Computed values

[RPBE] NiSi in Pnma, Hf on Ni's site (remark: not checked against measurements): formation energy relative to that of Hf's most stable site (extreme Ni-rich limit, where a native defect costs no energy) = 2.48 eV, formation energy relative to that of Hf's most stable site (extreme Si-rich limit, where a native defect costs no energy) = 0.00 eV, formation energy relative to that of Hf's most stable site (chemical potentials midway between their two extremes) = 0.61 eV
[RPBE] CoSi in P213, Hf_Co center (remark: not checked against measurements; may not be converged with the cell's size): formation energy relative to that of Hf's most stable site (extreme Co-rich limit, where a native defect costs no energy) = 3.47 eV, formation energy relative to that of Hf's most stable site (extreme Si-rich limit, where a native defect costs no energy) = 0.02 eV, formation energy relative to that of Hf's most stable site (chemical potentials midway between their two extremes) = 1.74 eV
[DFT-r2SCAN] CoSi2 in Fm-3m, Hf substituting for Co in an off-center position (remark: not checked against measurements): formation energy relative to that of Hf's most stable site (extreme Co-rich limit, where a native defect costs no energy) = 2.01 eV, formation energy relative to that of Hf's most stable site (extreme Si-rich limit, where a native defect costs no energy) = 1.07 eV, formation energy relative to that of Hf's most stable site (chemical potentials midway between their two extremes) = 1.54 eV
[RPBE] NiAl in Pm-3m, Hf on Ni's site (remark: not checked against measurements): formation energy relative to that of Hf's most stable site (extreme Ni-rich limit, where a native defect costs no energy) = 2.78 eV, formation energy relative to that of Hf's most stable site (extreme Al-rich limit, where a native defect costs no energy) = 0.96 eV, formation energy relative to that of Hf's most stable site (chemical potentials midway between their two extremes) = 1.87 eV